| formula | space group | case | theory | remark | result | measured |
|---|---|---|---|---|---|---|
| LaYCo | Immm, no. 71 | - | r²SCAN | - | longest center-to-vertex distance in the La coordination polyhedron 2.608 Å | - |
| Ga5Al2P3Sb4 | R3m, no. 160 | -3% biaxial strain in the (0001) plane | PET-OMAD-S (machine-learned potential) | - | lowest Γ-point phonon frequency excluding acoustic modes (imaginary reported as negative) 26.48 1/cm | - |
| In3Ga2As4Sb | R3m, no. 160 | +2% biaxial strain in the (0001) plane | MACE-MPA-0 (machine-learned potential) | - | lowest Γ-point phonon frequency excluding acoustic modes (imaginary reported as negative) 29.69 1/cm | - |
| BaHOCl | P63mc, no. 186 | - | r²SCAN | - | formation energy -2.34 eV/atom | BaCl2Ba(OH)2 (phase not stated): formation enthalpy -1824.4 kJ/mol, or -2.3636 eV/atom (298 K) |
| Cu3Sn | P63/mmc | +3% biaxial strain in the (11-20) plane | r²SCAN | - | cell parameter a 5.617 Å; unit-cell parameter c 4.366 Å; density 8.905 g cm⁻³; avg. NN distance rNN 2.594 Å; shortest Cu–neighbor distance in the first coordination shell 2.557 Å; longest center-to-vertex distance in the Cu coordination polyhedron 3.040 Å | unstrained Cu3Sn (orthorhombic Cu3Ti type, Pmmn): density 8.9 g/cm³ |
| Fe3Al2Pb | P-3m1 | - | r2SCAN+SOC | - | calculated Eg 0.00 eV | - |
| KSnH | Ama2, no. 40 | -3% biaxial strain in the (001) plane | r²SCAN | - | average volume per atom 26.8 A^3/atom | - |
| TaPO5 | P4/nmm, no. 129 | - | r²SCAN | - | average electronic part of the relative permittivity 3.716; polarization-averaged long-wavelength refractive index 1.928; birefringence (ne − no) 0.053 | - |
| CaLaS2 | P4/mmm, no. 123 | - | PET-MAD-S 1.6 (machine-learned potential) | - | G_VRH 40.20 GPa; Young's modulus (Voigt–Reuss–Hill average) 102.4 GPa; C11 126.4 GPa; C12 73.05 GPa; C13 30.39 GPa; C33 157.0 GPa | - |
| Hg3SSe2 | P3m1, no. 156 | -2.4% uniaxial strain along [11-20] | Stillinger-Weber (force field) | without LO-TO splitting | highest Γ-point phonon frequency 341 1/cm | - |
| TiSnS2Se2 | P1 | - | TASK | - | electronic density of states near the Fermi level (within about 0.4 eV) 0.117 states/eV per atom | - |
| Ca3ZnAg2 | P4/mmm | - | BLYP | - | average volume per atom 26.2 A^3/atom | - |
| HfZr2Ti3Nb3Ga3 | Cmm2 | - | PET-OMAD-S (machine-learned potential) | - | isotropic aggregate VS 1.869 km/s; θD from elastic constants 242.2 K | - |
| GeSn10C | P3m1 | - | PET-OMat-S (machine-learned potential) | - | formation energy 0.31 eV/atom | - |
| TiNbSnC | P63mc, no. 186 | on the lattice of TiNbGaC | LDA | - | electronic density of states near the Fermi level (within about 0.2 eV) 0.460 states/eV per atom | - |
| MgRuGa | Pmmm, no. 47 | +2.4% biaxial strain in the (100) plane, other dimensions held | HISS | without LO-TO splitting | highest Γ-point phonon frequency 278 1/cm | - |
| V3GaO8 | Cm, no. 8 | - | mBEEF | - | magnetic moment 0.17 Bohr magnetons per atom | - |
| cobalt monophosphide | I41md, no. 109 | - | r²SCAN | - | electronic density of states near the Fermi level (within about 0.2 eV) 0.744 states/eV per atom; mean Fermi speed 3.166 10⁵ m/s | - |
| EuInAlGe2 | P3m1, no. 156 | - | rVV10+U+SOC | - | magnetic moment 1.39 Bohr magnetons per atom | - |
| ZnTiPt6 | P4/mmm, no. 123 | - | PBEsol | - | electronic density of states near the Fermi level (within about 0.2 eV) 0.627 states/eV per atom; G_VRH 106.0 GPa; Young's modulus (Voigt–Reuss–Hill average) 279.6 GPa; C11 363.1 GPa; C12 202.8 GPa; C13 205.2 GPa | - |
| LiTl2AlCl6 | Fm-3m, no. 225 | - | rSCAN | - | average volume per atom 23.3 A^3/atom | - |
| Mo2Cr3Fe | R-3m | +3% uniaxial strain along [11-20], other dimensions held | PET-OMat-S (machine-learned potential) | - | lowest Γ-point phonon frequency excluding acoustic modes (imaginary reported as negative) 116.1 1/cm | - |
| TiMo | Imma, no. 74 | - | r2SCAN+SOC | - | average volume per atom 16.0 A^3/atom | - |
| SnGeS4 | I-4, no. 82 | +4.5% biaxial strain in the (100) plane, other dimensions held | PBEsol | - | calculated Eg^dir 2.053 eV | - |
| MgZn5TeSSe4 | Cm, no. 8 | - | r²SCAN | - | me* 0.15 m₀ | - |
| SrGa2H2 | P-3m1, no. 164 | - | PBEsol | - | formation energy -0.47 eV/atom | - |
| K2Li2Cd2Se3S | C2 | - | r²SCAN | - | density 3.838 g cm⁻³; avg. NN distance rNN 2.776 Å; cell parameter a 6.018 Å; lattice parameter b 14.00 Å; unit-cell parameter c 6.019 Å; angle between the a and c axes of the conventional cell 90.18 ° | - |
| PbSnSeTe | P2/m, no. 10 | - | HSE12 | - | calculated Eg 0.20 eV | - |
| Au3In | Pmmn | -1% uniaxial strain along [001] | r²SCAN | doubtful: two programs disagree under PBEsol | longest center-to-vertex distance in the Au coordination polyhedron 3.041 Å | - |
| CdI2-type hafnium(IV) sulfide | - | +0.5% biaxial strain in the (0001) plane | B3PW91 | - | calculated Eg^dir 3.201 eV | - |
| Li3ClI2 | Imm2, no. 44 | - | LDA | - | calculated Eg 4.03 eV | - |
| SnGe2C | R3m, no. 160 | at 2 GPa | HSEsol | - | average volume per atom 18.5 A^3/atom | - |